Calculated properties

According to r²SCAN+U, VO2 (space group Cm) has a volumetric mass density of 4.75 g/cm³. In experiments on VO2 (P21/c), the density is 4.65 g/cm³.